Relaxed structures from a DFT study of the reaction In-O + CH3OH → In-OCH3 + H-O of one molecule with one In-O bond in amorphous In2O3

They can include metastable forms, forms that only their symmetry keeps from distorting, and reference structures, such as a clean host or a free molecule. Many lattices were held, and may come from another functional. Learned potentials proposed many of the starting structures, and made any amorphous part.

A cell of the film after the reaction (1 C, 4 H, 42 In and 64 O atoms), relaxed in r2SCAN+rVV10:
111
Lattice="11.0114 0.0667 -0.1634 0.0667 11.1429 -0.1316 -0.1634 -0.1316 11.095" pbc="T T T"
O 6.427 5.67 -0.065
O 8.826 7.832 -0.066
In 4.382 9.758 -0.042
O 0.351 7.782 0.055
In 6.204 3.622 0.174
O 3.543 0.721 0.289
In 7.406 0.772 0.447
O 4.09 4.055 0.411
In 9.944 3.331 0.541
O 0.932 10.421 0.501
O 3.112 8.139 0.661
In 4.481 6.175 0.95
In 10.199 6.456 1.047
H 10.235 0.934 1.089
In 7.2 8.204 1.092
O 0.93 2.192 1.166
In 2.128 4.012 1.28
O 7.468 10.249 1.47
O 6.183 2.02 1.616
H 9.607 10.636 1.657
In 1.41 8.818 1.788
O 0.189 4.611 1.891
C 9.703 0.558 1.964
O 4.831 10.162 1.974
H 8.758 1.104 2.076
In 4.344 1.066 2.218
O 5.641 7.355 2.19
O 8.888 3.197 2.31
O 3.153 5.543 2.482
O 3.033 2.707 2.717
O 6.161 4.538 2.831
O 8.987 6.046 2.779
O 0.413 7.168 2.798
In 1.301 1.553 3.146
O 7.955 8.302 3.117
O 10.388 0.782 3.159
O 11.015 9.585 3.232
H 10.72 10.561 3.251
In 7.212 2.779 3.514
In 4.69 8.783 3.519
In 7.537 10.292 3.528
In 10.115 4.431 3.566
In 7.001 6.286 3.62
O 2.651 8.461 3.567
In 4.379 3.955 3.726
O 2.634 0.117 3.812
In 2.014 6.436 4.019
O 5.195 2.012 4.136
In 9.789 7.786 4.071
O 7.89 1.01 4.54
O 0.388 2.829 4.485
O 5.656 10.329 4.689
O 5.537 7.319 4.871
In 1.527 9.726 4.9
O 8.729 3.599 4.998
O 3.126 4.811 5.082
O 0.385 5.526 5.123
O 8.288 6.67 5.343
In 4.018 0.708 5.406
In 9.802 1.779 5.433
O 8.359 9.538 5.472
O 6.087 4.562 5.723
O 0.125 0.056 5.934
O -0.001 8.352 5.889
In 1.514 3.735 6.016
O 2.601 7.282 6.032
In 4.407 6.01 6.244
O 2.722 2.072 6.276
In 6.956 0.091 6.355
In 6.934 8.02 6.373
O 2.837 10.399 6.401
In 8.228 4.938 6.555
In 9.997 9.944 6.859
In 0.737 6.649 6.969
O 5.32 1.18 7.12
O 8.799 0.666 7.177
O -0.019 2.637 7.233
In 5.819 3.212 7.404
In 1.393 0.929 7.463
O 4.929 7.59 7.55
O 6.538 9.695 7.505
In 3.194 8.733 7.628
O 10.047 5.665 7.67
O 1.74 4.833 7.816
O 7.854 3.331 7.866
O 4.644 4.828 7.975
O 7.35 6.485 7.975
O 1.385 7.941 8.515
O 9.265 8.692 8.483
O 0.356 10.841 8.697
In 8.818 1.739 8.922
In 0.057 4.049 8.938
O 2.408 1.927 9.12
In 4.327 0.841 9.237
In 5.625 6.445 9.197
In 8.995 6.645 9.231
O 3.451 10.083 9.154
O 5.176 2.735 9.435
In 3.278 4.037 9.381
In 7.307 9.539 9.353
O 10.564 2.366 9.83
O 3.732 6.179 10
In 10.534 9.546 9.979
O 8.777 10.943 10.012
O 5.93 10.988 10.107
In 1.85 6.89 10.219
O 9.649 5.041 10.417
O 5.907 8.296 10.38
O 1.472 4.731 10.456
In 1.364 0.836 10.655
O 7.893 2.471 10.721

A cell of the film after the gas was taken out (42 In and 63 O atoms), relaxed in r2SCAN+rVV10:
105
Lattice="11.0114 0.0667 -0.1634 0.0667 11.1429 -0.1316 -0.1634 -0.1316 11.095" pbc="T T T"
O 6.375 5.587 -0.111
In 4.377 9.744 -0.053
O 8.714 7.772 0.015
O 0.301 7.816 0.12
In 6.166 3.555 0.157
O 3.53 0.646 0.348
O 0.918 10.485 0.333
O 4.049 3.995 0.427
In 9.958 3.331 0.54
In 7.634 0.81 0.604
O 3.048 8.265 0.692
In 4.509 6.101 0.977
In 10.106 6.531 1.126
O 0.829 2.154 1.219
In 7.141 8.48 1.155
In 2.086 3.96 1.324
O 6.216 1.986 1.63
O 8.164 10.351 1.594
In 1.346 9.012 1.777
O 0.167 4.691 1.915
O 5.312 10.086 1.869
In 4.414 1.005 2.241
O 5.626 7.356 2.158
O 8.996 2.813 2.322
O 3.07 5.554 2.446
O 2.964 2.628 2.733
O 6.12 4.5 2.82
O 8.929 5.905 2.836
O 0.22 7.48 2.912
In 1.27 1.226 3.073
O 7.904 8.253 3.148
O 0.485 10.444 3.099
In 7.225 2.743 3.51
In 10.109 4.27 3.526
O 2.638 8.466 3.55
In 4.677 8.85 3.48
In 6.907 6.278 3.591
In 7.71 10.282 3.593
O 3.041 0.073 3.666
In 4.325 3.892 3.705
In 1.943 6.48 3.975
O 5.255 2.033 4.171
In 9.65 7.606 4.201
O 0.321 2.57 4.394
O 7.964 1.011 4.589
O 5.746 10.318 4.68
In 1.439 9.751 4.819
O 5.459 7.327 4.853
O 8.708 3.613 4.995
O 3.077 4.795 5.036
O 0.347 5.459 5.058
In 4.066 0.69 5.412
O 8.161 6.644 5.374
O 8.375 9.477 5.523
In 9.753 1.797 5.565
O 6.045 4.576 5.752
O -0.009 8.344 5.81
O 0.072 0.06 5.928
In 1.481 3.669 5.925
O 2.547 7.243 6.018
O 2.708 2.035 6.232
In 4.346 5.989 6.229
O 2.786 10.37 6.322
In 6.952 0.085 6.37
In 6.824 8.017 6.393
In 8.171 4.934 6.575
In 10.007 9.922 6.872
In 0.728 6.605 6.965
O 5.314 1.172 7.137
O 8.773 0.64 7.225
O -0.009 2.649 7.217
In 1.405 0.891 7.439
In 5.769 3.219 7.402
O 4.871 7.578 7.544
O 6.487 9.708 7.521
In 3.132 8.732 7.596
O 10.002 5.688 7.675
O 7.824 3.294 7.84
O 1.707 4.787 7.761
O 4.586 4.836 7.993
O 7.301 6.477 7.997
O 1.371 7.891 8.529
O 9.211 8.674 8.515
O 0.343 10.762 8.579
In 8.79 1.746 8.947
In 0.038 4.078 8.929
O 2.425 1.887 9.116
O 3.543 10.078 9.101
In 5.577 6.462 9.217
In 4.385 0.818 9.288
In 8.922 6.637 9.287
O 5.149 2.731 9.423
In 3.239 4.041 9.395
In 7.294 9.615 9.357
O 10.575 2.376 9.801
In 10.502 9.561 9.943
O 8.811 10.988 9.987
O 3.692 6.208 10.069
In 1.81 6.919 10.307
O 5.964 -0.076 10.389
O 9.655 5.054 10.448
O 5.916 8.332 10.383
O 1.457 4.71 10.467
In 1.347 0.906 10.646
O 7.909 2.505 10.738

A cell of the film with the gas or its products, at a minimum along the reaction's path (1 C, 4 H, 42 In and 64 O atoms), relaxed in r2SCAN+rVV10:
111
Lattice="11.1558 -0.2414 0.0175 -0.2444 11.0347 -0.1918 0.016 -0.192 11.0832" pbc="T T T"
O 10.374 3.501 0.148
O 7.735 5.821 0.065
O 2.188 7.385 0.155
In 4.248 0.874 0.356
O 0.365 1.015 0.502
O 2.457 10.359 0.572
O 5.011 8.071 0.741
In 6.465 9.697 0.666
O 2.037 4.7 0.929
H 6.569 1.015 1.006
O 2.661 2.142 1.044
In 6.602 4.319 0.999
In 8.866 7.417 0.951
In 9.72 10.612 1.044
O 5.198 2.665 1.14
H 7.975 1.89 1.307
In 0.811 6.39 1.363
C 7.285 1.215 1.802
O 4.901 10.577 1.841
O 8.214 9.341 1.888
H 5.612 2.349 2.006
In 9.755 3.215 2.047
H 7.804 0.322 2.12
In 3.578 3.77 2.184
O 5.144 5.221 2.156
In 1.749 0.728 2.325
O 10.491 7.247 2.339
In 3.656 8.856 2.352
O 9.662 1.28 2.572
O 8.001 4.119 2.671
O -0.113 10.523 2.813
O 6.669 1.78 2.916
O 7.901 6.908 2.929
O 2.003 7.609 2.937
O 10.966 4.59 2.979
O 2.813 10.624 3.49
O 3.96 2.267 3.665
In 6.048 6.273 3.698
In 0.415 8.748 3.674
O 0.985 2.054 3.832
In 5.17 0.588 3.915
O 2.862 4.697 3.899
O 4.526 7.741 3.924
In 9.729 6.033 3.981
In 7.974 8.839 3.992
In 10.336 0.826 4.436
In 7.283 3.264 4.489
O 6.25 10.172 4.487
In 1.016 3.99 4.555
In 2.707 6.632 4.74
O 9.832 7.998 4.868
O 5.81 4.71 5.075
O 8.814 10.408 5.138
O 0.632 6.047 5.255
In 4.197 3.384 5.446
O 8.633 5.025 5.433
O 6.918 7.517 5.376
O 6.013 1.842 5.523
O 8.848 2.145 5.53
O 1.296 9.171 5.532
In 2.408 0.187 5.571
In 5.28 8.826 5.785
O 0.358 0.44 6.09
In 7.524 0.5 6.342
O 2.813 2.047 6.376
O 2.892 5.071 6.426
O 3.711 7.593 6.432
O 3.856 10.4 6.429
O 0.248 3.474 6.515
In 10.222 9.377 6.494
In 9.342 3.713 6.927
In 7.947 6.401 6.929
In 1.014 5.337 7.388
In 4.529 5.919 7.449
In 2.213 8.75 7.374
O 6.448 9.819 7.381
O 4.721 3.796 7.615
In -0.023 1.603 7.704
O 9.113 7.983 7.798
O 9.366 -0.037 8.038
O 6.299 6.825 8.042
O 7.749 4.467 8.132
O 10.187 5.431 8.13
O 6.867 1.37 8.244
O 0.334 9.561 8.168
In 3.042 2.652 8.312
In 5.081 -0.048 8.426
O 1.457 7.084 8.389
O 9.844 2.636 8.718
In 7.955 9.396 8.828
In 6.159 3.26 8.97
O 2.879 9.924 8.961
O 1.434 1.435 9.165
O 1.923 4.166 9.228
In 10.764 7.42 9.209
O 4.1 6.919 9.29
O 4.435 1.673 9.51
In 8.501 1.336 9.6
In 9.23 4.534 9.909
In 0.975 10.486 9.991
In 6.096 6.614 10.151
O 5.214 10.236 10.196
O 5.169 4.669 10.365
In 3.108 5.468 10.429
O 7.516 8.138 10.44
In 3.537 8.614 10.437
O 7.623 2.998 10.537
O 8.393 -0.314 10.788
O 10.524 8.935 10.762
In 1.118 2.79 10.88
O 10.391 6.129 10.863

A cell of the film after the reaction (1 C, 4 H, 42 In and 64 O atoms), relaxed in r2SCAN+rVV10:
111
Lattice="11.1558 -0.2414 0.0175 -0.2444 11.0347 -0.1918 0.016 -0.192 11.0832" pbc="T T T"
O 10.363 3.474 0.145
O 7.735 5.828 0.058
O 2.143 7.386 0.111
In 4.242 0.877 0.363
O 0.365 1.004 0.506
O 2.456 10.353 0.6
In 6.46 9.704 0.674
O 4.998 8.078 0.756
O 2.039 4.704 0.911
In 8.87 7.433 0.93
H 6.566 1.032 0.999
O 2.656 2.143 1.045
In 6.609 4.328 1.002
O 5.194 2.676 1.132
In 9.72 10.611 1.053
H 7.976 1.9 1.301
In 0.81 6.391 1.364
C 7.282 1.229 1.796
O 8.21 9.348 1.893
O 4.906 10.593 1.85
H 5.602 2.362 2
H 7.795 0.333 2.114
In 9.765 3.197 2.052
In 3.578 3.783 2.171
O 5.154 5.224 2.16
In 1.752 0.733 2.339
O 10.483 7.256 2.328
In 3.657 8.881 2.368
O 9.645 1.266 2.583
O 8.02 4.13 2.678
O -0.104 10.52 2.825
O 6.669 1.797 2.911
O 7.887 6.918 2.917
O 2.006 7.619 2.924
O 10.96 4.608 2.957
O 2.825 10.641 3.508
O 3.962 2.282 3.659
In 6.041 6.28 3.705
In 0.408 8.734 3.681
O 0.956 2.083 3.804
In 5.177 0.605 3.919
O 2.856 4.714 3.879
In 9.683 6.028 3.942
O 4.526 7.754 3.932
In 7.975 8.844 3.994
In 10.341 0.823 4.442
In 7.281 3.269 4.49
In 1.009 4.011 4.534
O 6.25 10.178 4.499
In 2.709 6.642 4.736
O 9.826 7.985 4.867
O 5.807 4.715 5.082
O 8.821 10.402 5.148
O 0.64 6.053 5.247
In 4.188 3.389 5.444
O 8.632 5.023 5.43
O 6.925 7.516 5.377
O 6.014 1.845 5.527
O 8.845 2.14 5.53
O 1.307 9.15 5.539
In 2.422 0.158 5.598
In 5.292 8.823 5.802
O 0.369 0.429 6.088
In 7.528 0.499 6.346
O 2.82 2.03 6.376
O 2.9 5.059 6.414
O 3.721 7.583 6.433
O 0.246 3.468 6.496
In 10.231 9.365 6.497
O 3.86 10.378 6.462
In 9.342 3.709 6.923
In 7.959 6.398 6.933
In 1.014 5.327 7.366
In 4.538 5.909 7.444
In 2.23 8.737 7.39
O 6.463 9.817 7.395
O 4.719 3.788 7.618
In -0.018 1.602 7.697
O 9.122 7.977 7.805
O 9.383 -0.038 8.046
O 6.304 6.817 8.04
O 7.752 4.461 8.13
O 10.189 5.426 8.122
O 6.873 1.371 8.249
O 0.342 9.542 8.174
In 3.043 2.639 8.311
In 5.097 -0.05 8.443
O 1.468 7.06 8.377
O 9.85 2.636 8.712
In 7.979 9.398 8.84
In 6.157 3.262 8.977
O 2.87 9.921 8.984
O 1.433 1.425 9.166
O 1.912 4.153 9.212
In 10.783 7.401 9.209
O 4.102 6.931 9.285
O 4.437 1.671 9.515
In 8.51 1.341 9.603
In 9.23 4.529 9.907
In 0.969 10.475 9.999
In 6.088 6.617 10.151
O 5.209 10.24 10.21
O 5.159 4.676 10.363
In 3.083 5.476 10.395
O 7.502 8.145 10.445
O 7.622 3.002 10.538
In 3.53 8.613 10.455
O 8.395 -0.308 10.792
O 10.496 8.925 10.758
In 1.115 2.785 10.875
O 10.392 6.115 10.859

A cell of the film after the gas was taken out (42 In and 63 O atoms), relaxed in r2SCAN+rVV10:
105
Lattice="11.1558 -0.2414 0.0175 -0.2444 11.0347 -0.1918 0.016 -0.192 11.0832" pbc="T T T"
O 7.723 5.677 0.21
O 10.38 3.562 0.269
In 4.394 0.884 0.391
O 2.401 7.473 0.427
O 2.498 10.447 0.386
O 0.314 1.092 0.529
In 6.499 9.686 0.621
O 5.097 8.028 0.681
O 2.738 2.159 0.992
O 2.05 4.703 1.029
In 8.841 7.353 1.008
In 9.599 10.652 0.996
In 6.59 4.008 1.105
In 0.777 6.377 1.413
O 5.407 2.263 1.737
O 4.909 10.497 1.799
O 8.157 9.296 1.876
In 9.793 3.04 2.148
In 1.702 0.723 2.227
O 5.144 5.064 2.223
In 3.542 8.65 2.19
In 3.625 3.59 2.259
O 10.527 7.397 2.316
O 9.023 1.152 2.506
O 7.94 3.872 2.742
O 10.867 10.394 2.765
O 10.846 4.697 2.958
O 7.955 6.846 2.995
O 1.943 7.39 3.052
O 2.367 10.218 3.237
O 0.465 2.337 3.338
In 5.433 0.854 3.492
In 0.548 8.916 3.584
In 6.039 6.302 3.657
O 3.515 1.736 3.848
O 4.522 7.744 3.839
O 2.888 4.453 4.006
In 8.007 8.885 3.972
In 9.851 6.178 4.051
In 10.153 0.822 4.287
O 6.273 10.358 4.386
In 0.89 4.014 4.514
In 7.358 3.575 4.683
In 2.736 6.537 4.784
O 9.898 8.13 4.818
O 6.018 2.037 5.147
O 5.71 4.876 5.204
O 8.786 10.444 5.18
O 0.634 6.023 5.315
In 2.559 0.263 5.357
O 6.903 7.613 5.351
In 4.153 3.338 5.493
O 8.694 5.122 5.506
O 1.276 9.276 5.539
O 8.816 2.227 5.583
In 5.244 8.938 5.622
O 0.405 0.599 5.851
In 7.465 0.547 6.239
O 3.929 10.499 6.286
O 3.756 7.636 6.397
In 10.301 9.476 6.443
O 2.808 2.045 6.491
O 0.287 3.512 6.518
O 2.917 5.122 6.477
In 7.933 6.491 6.934
In 9.41 3.761 7.022
In 2.2 8.767 7.306
O 6.454 9.836 7.319
In 4.596 5.95 7.423
In 1.071 5.358 7.479
In 0.065 1.606 7.61
O 4.752 3.794 7.63
O 9.163 8.018 7.745
O 9.446 -0.035 8.051
O 6.873 1.415 8.096
O 6.335 6.831 8.124
O 0.375 9.643 8.134
O 7.787 4.486 8.199
O 10.246 5.427 8.217
In 5.084 -0.061 8.38
In 3.091 2.671 8.415
O 1.47 7.156 8.452
O 9.939 2.62 8.76
In 7.936 9.368 8.787
O 2.976 9.92 8.825
In 6.192 3.259 8.989
O 1.443 1.48 9.178
In 10.745 7.486 9.215
O 1.98 4.208 9.316
O 4.12 6.801 9.338
In 8.524 1.303 9.508
O 4.538 1.672 9.548
In 9.246 4.522 10
In 0.989 10.558 9.956
O 5.255 10.193 10.143
In 6.151 6.509 10.241
In 3.607 8.623 10.321
O 7.605 8.054 10.417
O 5.19 4.538 10.494
O 7.604 2.864 10.552
In 3.191 5.453 10.605
O 10.543 9.044 10.702
O 8.289 -0.316 10.752
In 1.098 2.84 10.903
O 10.407 6.18 10.885

A cell of the film after the reaction (1 C, 4 H, 42 In and 64 O atoms), relaxed in r2SCAN+rVV10:
111
Lattice="11.1558 -0.2414 0.0175 -0.2444 11.0347 -0.1918 0.016 -0.192 11.0832" pbc="T T T"
O 7.541 6.008 0.015
In 4.635 1.474 0.189
In 3.382 5.181 0.242
O 8.442 0.654 0.366
O 10.303 3.888 0.383
O 4.853 8.47 0.365
In 6.427 10.139 0.412
O 2.595 1.391 0.545
O 2.067 9.582 0.514
In 8.507 7.66 0.831
In 6.511 4.4 1.032
In 9.72 10.474 1.002
O 11.1 1.292 1.079
In 0.427 6.992 1.144
In 9.102 2.511 1.471
O 5.287 2.775 1.655
O 2.122 3.935 1.653
O 10.341 8.354 1.678
O 5.069 -0.077 1.76
O 4.766 5.572 1.821
O 7.912 9.539 1.766
In 3.514 9.265 2.061
In 1.613 1.052 2.335
O 8.046 4.346 2.461
O 1.838 7.831 2.594
O 7.532 7.112 2.711
O 10.935 5.641 2.766
O 7.876 1.532 2.915
O 10.686 10.734 2.884
In 3.867 3.844 2.951
In 5.894 1.067 3.337
O 2.257 10.552 3.288
O 10.104 2.832 3.383
In 0.383 9.161 3.37
In 0.76 4.18 3.482
In 9.106 5.987 3.584
In 5.73 6.462 3.556
O 4.325 8.056 3.647
In 7.8 9.037 3.827
O 4.076 2.003 4.05
O 1.371 2.184 4.07
O 5.5 4.522 4.219
O 2.594 5.057 4.19
O 6.148 10.313 4.243
In 8.08 3.172 4.296
O 9.642 7.971 4.335
In 2.511 7.089 4.441
In 10.451 1.091 4.568
H 0.231 6.583 4.875
O 8.805 10.415 5.118
In 2.607 0.831 5.247
O 6.557 2.003 5.212
O 8.44 5.018 5.301
O 6.599 7.514 5.285
O 1.076 8.573 5.304
O -0.067 4.657 5.504
In 5.011 9.058 5.48
In 4.954 3.189 5.73
C 0.26 5.99 5.791
O 0.541 0.307 5.928
O 9.183 2.09 5.954
In 10.168 9.057 6.059
O 3.46 10.396 6.142
H 0.983 3.322 6.287
H 1.254 6.049 6.269
O 3.534 7.636 6.274
In 7.624 0.562 6.355
H 10.7 6.224 6.49
O 3.712 1.899 6.785
In 7.531 6.107 6.796
O 0.806 2.828 7.111
O 5.682 4.601 7.088
In 2.067 9.147 7.109
O 6.014 10.047 7.089
In 9.889 3.632 7.213
O 2.76 4.827 7.432
In 4.357 6.149 7.417
O 9.035 7.774 7.482
O 0.101 9.818 7.753
In 10.902 0.673 7.892
O 6.695 1.683 7.956
O 8.827 -0.288 8.113
O 6.251 7.168 8.105
In 4.838 0.379 8.172
O 8.093 4.579 8.205
In 7.419 8.995 8.222
In 2.63 2.845 8.276
O 10.698 5.053 8.53
O 1.413 7.764 8.636
O 9.793 2.198 8.837
In 6.232 3.524 8.868
In 1.499 5.7 8.868
O 3.039 10.062 8.888
In 10.516 8.015 9.092
O 1.27 1.428 9.255
O 4.393 2.169 9.361
O 3.939 6.629 9.37
In 8.084 1.172 9.552
O 2.14 3.994 9.957
In 9.2 4.693 10.035
O 6.006 0.087 10.098
In 5.912 6.811 10.209
In 3.047 8.267 10.163
In 1.408 10.774 10.167
O 7.463 8.495 10.257
O 10.636 9.715 10.308
O 5.275 4.67 10.36
O 7.591 3.052 10.589
O 10.084 6.642 10.622
In 0.858 2.798 11.006
O 1.968 6.458 10.964

A cell of the film after the gas was taken out (42 In and 63 O atoms), relaxed in r2SCAN+rVV10:
105
Lattice="11.1558 -0.2414 0.0175 -0.2444 11.0347 -0.1918 0.016 -0.192 11.0832" pbc="T T T"
In 3.616 5.694 0.016
In 1.166 3.196 0.133
O 7.649 5.766 0.077
In 4.245 1.1 0.35
O 10.748 4.356 0.38
In 6.316 9.742 0.421
O 2.363 10.501 0.365
In 6.545 4.011 0.748
O 4.673 8.249 0.756
O 11.012 1.473 0.946
In 8.614 7.405 0.993
In 0.665 6.43 1.11
In 9.541 -0.173 1.208
O 2.694 2.209 1.268
O 4.842 10.815 1.52
O 5.414 2.44 1.626
In 9.502 3.024 1.571
O 4.853 5.282 1.605
O 7.978 9.326 1.747
O 1.878 4.698 1.809
In 1.48 0.696 2.118
O 10.324 7.074 2.238
O 7.88 4.126 2.292
In 3.512 9.113 2.299
In 3.805 3.644 2.545
O 1.795 7.767 2.5
O 10.652 10.402 2.592
O 8.766 1.356 2.722
O 7.659 6.893 2.858
O 2.244 10.491 3.299
In 5.647 0.958 3.36
O 10.152 3.9 3.412
In 5.757 6.302 3.401
In 0.24 8.915 3.407
O 0.971 2.002 3.793
In 1.044 4.089 3.833
O 4.177 7.671 3.754
In 7.651 8.871 3.822
O 5.77 10.019 3.839
In 9.703 5.999 3.942
O 5.82 4.337 3.989
O 3.877 2 4.056
In 7.83 3.37 4.189
In 10.129 0.914 4.256
O 3.081 4.699 4.354
In 2.336 6.877 4.558
O 9.568 8.088 4.598
O 0.52 5.872 4.74
O 8.444 10.497 4.935
O 6.506 1.92 4.997
In 2.341 0.868 5.153
O 6.502 7.566 5.186
O 1.12 8.552 5.219
In 4.587 3.524 5.447
In 4.853 9.034 5.427
O 8.595 5.046 5.479
O 0.166 0.183 5.698
O 9.126 2.273 5.674
O 3.307 10.61 6.154
In 9.787 9.39 6.265
In 7.572 0.716 6.379
O 3.435 7.735 6.361
In 7.5 6.372 6.647
O 1.714 2.239 6.674
O 5.697 4.912 6.729
O 5.936 10.182 6.856
In 9.549 3.839 7.016
In 1.869 9.147 7.013
O 4.511 2.436 7.189
O 2.75 4.942 7.473
In 4.325 6.283 7.457
In 0.124 1.251 7.583
O 8.859 7.945 7.561
O 8.534 10.703 7.775
O 6.2 7.344 7.936
O 0.082 10.188 7.896
In 4.71 0.244 8.137
O 6.86 1.603 8.196
In 6.084 3.482 8.296
O 7.921 4.734 8.257
O 10.672 4.927 8.34
O 0.958 7.76 8.318
O 9.904 2.28 8.421
In 2.809 2.914 8.35
In 7.095 9.242 8.418
In 1.394 5.835 8.794
O 2.755 9.954 8.758
In 10.271 8.096 9.146
O 1.298 1.665 9.446
In 8.458 1.245 9.491
O 4.264 6.778 9.5
O 4.215 1.67 9.575
O 5.306 9.939 9.623
In 6.374 6.442 9.825
In 1.043 10.705 9.837
O 2.346 4.217 9.996
O 5.444 4.428 10.041
In 9.319 4.714 9.979
In 3.491 8.636 10.185
O 7.502 8.179 10.281
O 10.122 6.648 10.61
O 10.479 9.592 10.622
O 2.029 6.854 10.737
O 8.301 2.929 10.771
O 7.953 0.019 11.027

A cell of the film with the gas or its products, at a minimum along the reaction's path (1 C, 4 H, 42 In and 64 O atoms), relaxed in r2SCAN+rVV10:
111
Lattice="11.1558 -0.2414 0.0175 -0.2444 11.0347 -0.1918 0.016 -0.192 11.0832" pbc="T T T"
O 2.773 10.444 0.02
In 4.556 1.074 0.211
O 7.85 5.593 0.236
O 0.482 1.014 0.323
O 10.549 3.568 0.329
In 6.626 9.569 0.439
O 2.562 7.461 0.456
O 5.165 8.066 0.733
In 9.716 10.591 0.725
O 2.902 2.135 0.937
In 6.598 3.972 0.86
In 8.881 7.294 0.997
O 2.159 4.697 1.093
O 5.207 10.79 1.285
In 0.88 6.431 1.386
In 1.821 0.138 1.702
O 5.495 2.397 1.664
O 8.295 9.28 1.737
O 4.979 5.197 1.769
O 9.143 1.265 1.956
In 9.603 3.326 2.127
In 3.707 8.486 2.2
In 3.757 3.559 2.326
O 10.568 7.468 2.273
H 0.343 1.737 2.547
H 2.151 1.897 2.62
O 10.892 10.471 2.617
H 1.184 3.269 2.684
O 7.737 4.067 2.656
O 10.981 4.833 2.871
O 8.01 6.797 2.915
C 1.196 2.22 3.026
O 2.685 10.263 3.002
O 1.912 7.541 3.076
In 5.786 0.759 3.223
In 6.107 6.053 3.414
In 0.47 9.007 3.551
O 5.906 9.763 3.67
O 4.474 7.318 3.783
In 7.851 8.758 3.796
In 9.467 0.79 3.921
O 4.156 1.866 4.05
O 2.751 4.394 3.996
In 9.932 6.263 4.033
O 9.812 2.87 4.255
O 7.294 1.42 4.449
O 1.27 2.038 4.407
In 7.616 3.504 4.683
In 0.604 4.127 4.678
In 2.702 6.463 4.691
O 5.744 4.502 4.779
O 9.889 8.198 4.812
In 2.816 0.492 5.043
O 8.513 10.339 4.96
H 0.242 1.349 5.224
O 6.822 7.425 5.177
O 1.12 9.914 5.293
O 0.648 6.149 5.351
In 5.171 8.83 5.386
In 4.019 3.472 5.512
O 8.86 5.184 5.532
O 10.682 0.795 5.874
O 3.843 10.458 6.081
O 3.604 7.71 6.292
In 10.092 9.673 6.376
In 7.639 0.597 6.453
O 2.971 5.175 6.496
O 2.787 2.044 6.631
O 7.875 2.775 6.658
O 0.431 3.704 6.719
In 7.958 6.595 6.767
In 2.11 9.097 6.942
O 6.318 9.846 6.871
In 9.543 3.869 7.153
In 4.553 6.139 7.425
O 4.947 3.9 7.456
In 0.522 1.73 7.579
In 1.228 5.542 7.634
O 9.17 8.073 7.683
O 0.47 10.571 7.698
O 9.042 -0.234 7.888
O 6.325 7.151 7.894
O 1.237 7.586 8.127
In 5.018 -0.146 8.196
O 6.789 1.154 8.322
O 7.839 4.958 8.425
O 10.411 5.392 8.381
In 3.322 2.937 8.487
In 6.547 3.221 8.592
In 7.517 9.235 8.582
O 3.015 9.798 8.645
O 10.086 2.465 8.725
In 10.589 7.464 9.206
O 1.736 1.728 9.262
O 4.567 1.574 9.391
O 2.231 4.479 9.379
O 4.301 6.682 9.405
In 8.661 1.17 9.481
O 5.582 9.704 9.625
In 1.209 10.645 9.638
In 6.532 6.25 9.845
In 9.405 4.463 10.082
O 5.42 4.385 10.201
In 3.784 8.551 10.192
O 7.79 7.88 10.286
O 7.81 2.865 10.372
O 8.132 10.552 10.423
O 10.877 9.089 10.473
In 1.277 2.912 10.942
O 10.496 6.202 10.924
In 3.62 5.441 10.953

A cell of the film after the reaction (1 C, 4 H, 42 In and 64 O atoms), relaxed in r2SCAN+rVV10:
111
Lattice="11.1558 -0.2414 0.0175 -0.2444 11.0347 -0.1918 0.016 -0.192 11.0832" pbc="T T T"
In 3.518 5.636 -0.076
O 10.43 6.427 -0.056
O 2.828 10.558 0.13
In 4.548 1.185 0.308
O 0.518 1.05 0.424
O 10.454 3.573 0.395
O 7.78 5.643 0.376
O 2.544 7.503 0.54
In 6.667 9.62 0.528
O 5.187 8.129 0.822
In 9.783 10.623 0.838
O 2.845 2.277 0.888
In 6.504 4.022 0.993
In 8.859 7.348 1.102
O 2.044 4.759 1.164
O 5.632 -0.058 1.503
In 0.834 6.494 1.473
O 8.327 9.34 1.843
In 1.962 0.325 1.86
O 5.353 2.493 1.872
O 4.89 5.26 1.897
O 9.192 1.292 2.083
In 9.536 3.364 2.226
In 3.7 8.409 2.282
In 3.577 3.617 2.37
O 10.565 7.564 2.355
H 0.35 1.862 2.61
O -0.155 10.773 2.665
H 1.136 3.378 2.82
O 7.666 4.104 2.77
O 10.874 4.926 2.936
O 8.01 6.865 3.021
O 2.81 10.164 3.045
O 1.91 7.476 3.171
In 5.968 0.816 3.302
C 1.053 2.381 3.277
O 2.303 1.769 3.404
In 6.122 6.081 3.513
In 0.564 9.054 3.594
O 5.97 9.821 3.799
O 4.505 7.353 3.912
In 7.884 8.85 3.908
In 9.619 0.83 4.043
O 2.738 4.399 4.138
In 9.884 6.364 4.129
H 0.582 2.301 4.263
O 9.79 2.958 4.392
O 7.498 1.442 4.515
O 4.675 1.742 4.636
In 0.539 4.302 4.733
In 7.61 3.534 4.807
In 2.734 6.49 4.819
O 9.981 8.281 4.894
O 5.796 4.64 4.988
In 3.064 0.47 5.056
O 8.613 10.401 5.109
O 6.884 7.498 5.288
O 1.264 9.996 5.304
H 0.591 0.215 5.49
O 0.653 6.255 5.462
In 5.202 8.844 5.496
O 11.12 0.752 5.644
In 4.088 3.5 5.605
O 8.873 5.235 5.648
O 3.858 10.407 6.267
O 3.61 7.72 6.401
In 7.624 0.634 6.536
O 2.68 2.075 6.598
O 2.956 5.178 6.606
In 10.012 9.588 6.559
O 0.391 3.738 6.727
O 7.833 2.813 6.783
In 7.892 6.571 6.896
In 2.119 9.138 7.035
O 6.361 9.871 6.97
In 9.52 3.891 7.268
In 0.542 1.725 7.514
In 4.521 6.144 7.55
O 4.913 3.906 7.585
In 1.197 5.564 7.702
O 0.454 10.543 7.733
O 9.125 8.05 7.813
O 9.068 -0.179 7.972
O 6.281 7.16 8.015
O 1.214 7.608 8.186
In 5.039 -0.137 8.321
O 6.813 1.158 8.448
In 3.257 2.918 8.508
O 10.4 5.394 8.5
O 7.805 4.969 8.563
O 10.119 2.439 8.748
In 6.497 3.22 8.732
In 7.527 9.282 8.696
O 2.988 9.826 8.772
O 1.677 1.729 9.264
In 10.597 7.477 9.308
O 2.187 4.471 9.444
O 4.561 1.624 9.452
O 4.255 6.723 9.519
In 8.688 1.216 9.59
O 5.599 9.704 9.709
In 1.208 10.689 9.733
In 6.462 6.315 9.996
In 9.317 4.528 10.199
O 5.37 4.423 10.325
In 3.779 8.613 10.318
O 7.784 7.91 10.392
O 7.759 2.882 10.509
O 10.892 9.121 10.533
O 8.196 10.575 10.507
In 1.179 2.938 10.945
